DFT results

Within r2SCAN+rVV10, the Ti_Nb defect in Mo2W5Nb in I4/mmm, #139 (substituted fraction x = 1/4) is found to have an energy of substitution of -0.28 eV.

Within PET-OMAD-S (machine-learned potential), the As_Te defect (site 5 of 5) in SnZr4Se5Te5 in P3m1, #156 (substituted fraction x = 1/15) (remark: doubtful: it includes the strain energy of another functional's geometry) is found to have an energy of substitution of 1.08 eV.

The Ag_Pt defect (4-fold site) in PdPt3Y2Ge4 in C222, #21 (substituted fraction x = 1/9) was studied in r2SCAN, where its energy of substitution equals 1.39 eV.

The Mn_Al defect in chalcopyrite AlCuTe2 (substituted fraction x = 1/10) was studied in PBEsol (remark: doubtful), where its energy of substitution equals 1.21 eV.

The Te_Ge defect in scheelite ZrGeO4 (substituted fraction x = 1/4) was studied in r2SCAN+rVV10, where its energy of substitution equals 4.28 eV.

Within PBEsol, the Co_Ni defect in In2NiY in Cmcm, #63 (substituted fraction x = 1/8) is found to have an energy of substitution of 0.59 eV.

Within PET-MAD-S 1.6+D3(BJ) (machine-learned potential), the Pb_Ga defect (next to 2 As and 2 Se) in Ga3AgAs2Se2 in P-4m2, #115 (substituted fraction x = 1/12) is found to have an energy of substitution of 1.61 eV.

Within r2SCAN+D3(BJ)-ATM, the Ga_B defect in CuRh5Sc2B2 in P4/mbm, #127 (substituted fraction x = 1/8) is found to have an energy of substitution of 1.09 eV.

Within LDA, Mg substituting for Ga (site 1 of 4) in Ga4PSb3 in R3m (1 in 16) (remark: doubtful: it includes the strain energy of another functional's geometry) is found to have an energy of substitution of 0.48 eV.

S substituting for Se in Ca4SeTe3 in Cmmm (1 in 4) was studied in SCAN+rVV10 (remark: doubtful: it includes the strain energy of another functional's geometry), where its energy of substitution equals -0.18 eV.

The P_S defect in Mg4STe3 in Pmm2, #25 (substituted fraction x = 1/4) was studied in MACE-MPA-0 (machine-learned potential), where its energy of substitution equals 1.74 eV.

Within r2SCAN+SOC, the Pd_Pt defect in Pt2B in P6_3/mmc, #194 (substituted fraction x = 1/16) is found to have an energy of substitution of -0.12 eV.